DFT results

crystal & space group & functional & computed energy band gap [eV] \\
\hline
Al2W3O12 & Pbcn & DD-r²SCANH & 7.92 \\